| Crystal | Space group | System | Theory | Remark | Result |
|---|---|---|---|---|---|
| PtSSe (Se-Pt-S from the bottom) on ZrS2 bilayer sliding from AbC AcB to AbC BaC stacking | - | atomic planes listed from the bottom, A/B/C for anions, layers strained to share one in-plane unit cell | optB86b-vdW | not checked against measurements; sensitive to the choice of valence shells | E_bind in the AbC AcB configuration 22.14 meV Å⁻²; sliding energy barrier from AbC AcB stacking 23.81 meV per unit cell; sliding barrier per area out of AbC AcB stacking 2.076 meV Å⁻²; sliding energy barrier from AbC BaC stacking 5.45 meV per unit cell; peak sliding shear stress from the AbC AcB stacking configuration 406 MPa |
| gas-phase ligand exchange Ta(N(CH3)2)5 + AlH(CH3)2 → TaH(N(CH3)2)4 + Al(N(CH3)2)(CH3)2 | - | - | ωB97X-D3(BJ) | - | entropy of the singlet transition state for step 2 of 2 relative to the separated reactants at 298 K and 1 bar -231.2 J/(mol K); zero-point correction to the barrier measured from the separated reactants for step 2 of 2 on the singlet pathway 20.0 kJ mol⁻¹ |
| cubic NiAl | Pm-3m | stretched along [100] with all other stress components relaxed to a constant 2 GPa hydrostatic tension, stress and strain in excess of their hydrostatic values | r2SCAN | past the first instability in r2SCAN | strain perpendicular to both the pulling direction and [010] at 55% axial extension -11.2 %; strain perpendicular to both the pulling direction and [010] at 57.5% axial extension -11.2 %; strain perpendicular to both the pulling direction and [010] at 60% axial extension -11.3 %; strain perpendicular to both the pulling direction and [010] at 62.5% axial extension -11.4 %; strain perpendicular to both the pulling direction and [010] at 65% axial extension -11.5 %; strain perpendicular to both the pulling direction and [010] at 67.5% axial extension -11.5 % |
| hydrolytic ring opening of the silicon nitride model cluster SiF2NH(SiH2NH)3 at the Si–N bond of SiF2-NH with H3PO4 assistance in aqueous solution | - | 3 added explicit waters, c(etchant) = 1 mol/L, along the associative path | r²SCAN-D4/SMD//B3LYP-D4 | this method missed its lab check; the change with temperature is unreliable; ωB97M-V's Si-N barriers are far below those from measured etch rates | log10 of the Eyring rate constant per bond (s⁻¹) at 80 °C and 1 M etchant 1.6; log10 of the Eyring rate constant per bond (s⁻¹) at 160 °C and 1 M etchant 3.7 |
| wurtzite GaN | P63mc | Ge on Ga's site next to Mn on Ga's site, net spin 3 μB at charge +2 and 4 μB at charge +1 | HISS | the pair isn't bound at some charges; such barriers missed their lab check, and real ones can be far lower | classical barrier for hole capture at charge state +1 (configuration-coordinate diagram) 0.01 eV; Marcus activation energy for hole capture by the defect in charge state +1 0.02 eV |
| α-Al2O3 | - | complex of a substitutional N impurity at the O site and a substitutional Mg impurity at the Al site, charge +2, C1 symmetry, atom: the defect's Mg, with 5 O and 1 N as neighbours | r2SCAN | - | on-site force constant along the stiffest axis (all other atoms fixed) 25.2 eV/Å²; second-largest eigenvalue of the single-atom Hessian (all other atoms frozen) 13.3 eV/Å²; on-site force constant along the softest direction (all other atoms fixed) 12.7 eV/Å² |
| amorphous indium-gallium oxide (1:1 In:Ga) | - | O atom (bonded to 1 In and 2 Ga; 2.87 Å from the defect) at an O vacancy (charge +2; the missing O was bonded to 1 In and 2 Ga; nearest metals Ga at 1.7 Å, Ga at 1.8 Å, In at 2.1 Å, Ga at 2.9 Å and Ga at 3.2 Å) | HSE06 on r²SCAN geometries | such values missed their lab check; a learned potential made the glass; includes a lasting rearrangement of the glass | nuclear quadrupole coupling constant C_Q of ¹⁷O 4.29 MHz |
| pristine GaAs(110) | - | Mg atom (bonded to 7 C, and to As of the surface) of intact adsorbed MgCp2, areal coverage of 0.74 per square nanometer | HSE06 ΔSCF on r²SCAN+rVV10 geometries | its lab check passed, but had no case like this; partly dissociated, with a bond stretched by over 18%; its calibration, in a metal, may not carry over | EB(Mg 2p3/2) (adsorbate-free surface E_vac = 0, calibrated to one experimental line) 55.64 eV |